PBE gives tantalum at the titanium position in TiSe$_{2}$O$_{6}$ (P2$_{1}$/c) (1 in 4) a calculated highest occupied to lowest unoccupied eigenvalue gap of 0.000 eV.
PBEsol gives Ba$_{2}$SrTi$_{3}$O$_{9}$ (P$\bar{3}$m1) (remark: doubtful: it includes the strain energy of another functional's geometry) a mixing energy relative to BaTiO$_{3}$ and SrTiO$_{3}$ in the Pm$\bar{3}$m structure of 4.017 meV atom⁻¹.